DFT results

VTl2F4 (I4/mmm, No. 139) | PBEsol+DMFT | largest lasting moment of a d shell in the paramagnet: 2.957 μB | largest instantaneous moment of a d shell: 2.998 μB
CaRhSn (P4/nmm, No. 129) | PBEsol+DMFT | largest lasting moment of a d shell in the paramagnet: 0.079 μB | largest instantaneous moment of a d shell: 1.122 μB | mass enhancement of the quasiparticles: 1.063